[MS0] N3 W1 Y1 (P21/m): V/N = 15.7 A^3/atom